Q: What does HSE give for an O atom (bonded to 3 Si at 1.74 to 1.81 Å; 4.7 Å from the defect's centre; 5.6 Å into the amorphous SiO2 from the interface at the C face (000-1) of 4H-SiC) at an O vacancy (charge +2; 2.5 Å into the amorphous SiO2 from the interface at the C face (000-1) of 4H-SiC) in a stack of SiO₂ on the {0001} faces of 4H-SiC (remark: one small model of the interface; atoms move off their sites)?
A: The q_O (IAO, ground state) is -0.85 e.